Ni3In4Ga3 (Im-3m) was studied in r²SCAN, where its formation energy equals -0.17 eV atom⁻¹.
Mn8Al9Si7 (P4mm) was studied in r²SCAN, where its formation energy equals -0.29 eV atom⁻¹.
Within r²SCAN+U+rVV10, KNaMn2O4 (P21, no. 4) is found to have a formation energy of -1.96 eV atom⁻¹.
W2TeCl5 (C2/m, no. 12) was studied in r²SCAN+rVV10, where its formation energy equals -0.83 eV atom⁻¹.